First-principles data

4H-silicon carbide, complex of a Cl-on-C substitution and antisite C on the Si sublattice (Cl_C–C_Si), 4H polytype, charge +3, on the Si site with 4 C at 1.88 to 1.89 Å and the C site with 4 Si at 1.88 to 1.90 Å, atom: Cl with 3 Si at 2.22 to 2.23 Å and 1 C at 2.49 Å, part of the defect | HSE06 ΔSCF on r2SCAN geometries (remark: such values missed their lab check, which had only other elements) | core-level Cl 2p binding-energy shift (relative to Cl on C's site at charge +3): -0.45 eV